DFT results

Task: estimate the PBE+D3(BJ) result for ordered AlSe0.75S0.25 (P3m1) ((0001)-plane biaxial strain: -1.5%, cell clamped out of plane).
Answer: lowest zone-centre optic mode frequency (negative when imaginary) 24.70 cm⁻¹

Task: estimate the MACE-MPA-0 (machine-learned potential) result for ordered Mg0.5Hg0.5S (R3m).
Answer: lowest zone-centre optic mode frequency (negative when imaginary) 49.02 cm⁻¹

Q: What does DFT-PBEsol give for Sr2TiSnO6 (Fm-3m) (in the Ba2TiSnO6 lattice)?
A: The lowest zone-centre optic mode frequency (negative when imaginary) is -119.2 cm⁻¹, the mean electronic dielectric constant ε_∞ is 5.053, the polarization-averaged long-wavelength refractive index is 2.248 and the linear birefringence (e-ray index minus o-ray index) is 0.000.

Q: What does DFT-PBEsol give for ScF3 (R-3c)?
A: The lowest zone-centre optic mode frequency (negative when imaginary) is 24.14 cm⁻¹, the mean electronic dielectric constant ε_∞ is 2.259, the polarization-averaged long-wavelength refractive index is 1.503 and the linear birefringence (e-ray index minus o-ray index) is 0.001.
As measured, ScF3 (Pm-3m) has a refractive index of 1.401 (at 589 nm).

Q: What does PET-MAD-S 1.6 (machine-learned potential) give for ordered Hf0.5Zr0.5N (P4/mmm) (in the HfTiN2 lattice)?
A: The lowest zone-centre optic mode frequency (negative when imaginary) is 166.2 cm⁻¹.

Q: What does PET-MAD-S 1.6 (machine-learned potential) give for Hg2PbSe2Te (Immm)?
A: The lowest zone-centre optic mode frequency (negative when imaginary) is -78.21 cm⁻¹.

Q: What does DFT-PBE give for Hf2Si2SeS (P4mm) (+1% [001] uniaxial strain)?
A: The lowest zone-centre optic mode frequency (negative when imaginary) is 93.19 cm⁻¹.

Task: estimate the Stillinger-Weber (force field) result for Cd3HgZn2S6 (P3m1).
Answer: lowest zone-centre optic mode frequency (negative when imaginary) 38.18 cm⁻¹

Task: estimate the PET-MAD-S 1.6 (machine-learned potential) result for SnSi2 (I-4m2) ((110) in-plane biaxial strain of -1.6%).
Answer: lowest zone-centre optic mode frequency (negative when imaginary) 70.45 cm⁻¹

Q: What does PET-OMat-S+D3(BJ) (machine-learned potential) give for Sn4GeS5Se5 (P3m1)?
A: The lowest zone-centre optic mode frequency (negative when imaginary) is 13.18 cm⁻¹.

Task: estimate the WC result for AlH3 (R-3c) (at 4.5 GPa).
Answer: lowest zone-centre optic mode frequency (negative when imaginary) 275.5 cm⁻¹

Task: estimate the r²SCAN+D3(BJ) result for indium monosulfide (InS) (R3m).
Answer: lowest zone-centre optic mode frequency (negative when imaginary) 47.63 cm⁻¹

Task: estimate the DFT-PBEsol result for ordered InP0.5As0.5 (P-4m2) (+3% [001] uniaxial strain).
Answer: lowest zone-centre optic mode frequency (negative when imaginary) 59.35 cm⁻¹

Q: What does PW91 give for a two-dimensional crystal of tantalum disulfide (TaS2) (in-plane strain: +2.4%, biaxial)?
A: The lowest zone-centre optic mode frequency (negative when imaginary) is 203.9 cm⁻¹.

Task: estimate the DFT-PBEsol result for ordered Sc0.5In0.5N (R-3m) (at 2 GPa).
Answer: lowest zone-centre optic mode frequency (negative when imaginary) 137.6 cm⁻¹

Task: estimate the PET-OMat-S (machine-learned potential) result for TaMo2N3 (P-6m2).
Answer: lowest zone-centre optic mode frequency (negative when imaginary) 83.69 cm⁻¹

Task: estimate the DFT-PBE result for zinc-blende gallium bismuthide ((110)-plane biaxial strain: -3%, cell clamped out of plane).
Answer: lowest zone-centre optic mode frequency (negative when imaginary) 182.9 cm⁻¹

Q: What does PET-MAD-S 1.6 (machine-learned potential) give for WTi2SnS8 (C2/m)?
A: The lowest zone-centre optic mode frequency (negative when imaginary) is 56.06 cm⁻¹.

Q: What does PET-MAD-S 1.6 (machine-learned potential) give for Ge3Si2C7 (Cm)?
A: The lowest zone-centre optic mode frequency (negative when imaginary) is -45.24 cm⁻¹.

Q: What does DFT-PBEsol give for Na6NBi (P-6m2)?
A: The lowest zone-centre optic mode frequency (negative when imaginary) is -136.6 cm⁻¹.

Q: What does DFT-PBE give for NiCuAl2 (P4/mmm) ((001)-plane biaxial strain: +2%, cell clamped out of plane)?
A: The lowest zone-centre optic mode frequency (negative when imaginary) is 132.2 cm⁻¹.

Q: What does DFT-PBEsol give for hexagonal molybdenum disilicide (+2.4% [1-100] uniaxial strain)?
A: The lowest zone-centre optic mode frequency (negative when imaginary) is 191.3 cm⁻¹.

Q: What does PET-OMAD-S+D3(BJ) (machine-learned potential) give for beta-Si3N4 (P63/m) (+0.75% uniaxial strain along [0001])?
A: The lowest zone-centre optic mode frequency (negative when imaginary) is 169.4 cm⁻¹.

Task: estimate the PET-OMat-S+D3(BJ) (machine-learned potential) result for 1T-hafnium diselenide (shear strain of +1.5% between the [11-20] and [0001] directions).
Answer: lowest zone-centre optic mode frequency (negative when imaginary) 87.81 cm⁻¹